Compound & Case & Method & Remark & Standard deviation of the formation energy over sites, charge state +1 [eV] & σ(E_form) over sites (q = -1, hydride only at q = -1) [eV] \\
\hline
H_i in a-In-Ga-O (In:Ga = 2:1) & E_F − E_CBM = 0, Δμ = 0 with respect to ½H2 & DFT (r2SCAN) & a learned potential made the glass; not checked against measurements & 0.23 & 0.29 \\